Simulation summary

Crystal & System & Method & Remark & Band centre of the majority-spin V d states in the conduction band above the VBM [eV] & Bottom of the V d level in the majority-spin channel of the conduction band, relative to the valence band maximum [eV] & top of the vanadium d level, majority spin, in the conduction band, above the valence band edge [eV] & Filling fraction of the majority-spin V d state in the conduction band [%] & Fraction on V of the V d level in the majority-spin conduction band [%] \\
\hline
V-substituted 4H-SiC (P63mc, 2.78% of C atoms replaced, dopant density 1.3×10²¹ cm⁻³) & periodic array of neutral dopants, site beside 4 Si (hexagonal), at the undoped r2SCAN lattice, site symmetry m, no spin-orbit coupling & TASK on r2SCAN geometries & not checked against measurements; another form is close in energy, and other methods may prefer it & 3.63 & 3.19 & 4.29 & 0.0 & 51 \\